PBE run on Ca6AuMg (space group C2/m) finished: mean distance d_avg of the 10 nearest atoms from the Mg site = 3.591 Å